With HSE06 hybrid DFT, we obtain for interstitial Mo in HfO2 [Pca21] (remark: a lower state may be missing; less sure for a partly filled d or f shell; an unsure finite-size correction; the host's gap may be too narrow; this method missed its lab check) a transition level above valence band (+6/+5) of 0.91 eV and a transition level below conduction band (+6/+5) of 5.16 eV.